Simulation summary

SnCdAg2S2Se2 (Fmm2, No. 42) / DFT-r2SCAN / unit-cell parameter a: 8.202 angstrom / cell parameter along the b axis: 8.416 angstrom / cell parameter along the c axis: 12.16 angstrom
Hf2Ti2P5 (C2/m) / DFT-PBEsol / optical reflectance for 589 nm light: 46.15 % / refractive index n (λ = 589 nm): 3.274 / Im(ñ) at 589 nm: 2.461 / refractive index n (λ = 193 nm): 1.605 / Im(ñ) at 193 nm: 2.179